DFT results

We ran r²SCAN+rVV10 on chalcopyrite AlCuTe2 and found that its mass density is 5.31 g/cm3, its energy relative to competing phases is -32 meV/atom and its energy of cohesion is 3.62 eV per atom. As measured, it has a density of 5.5 g/cm³ (chalcopyrite).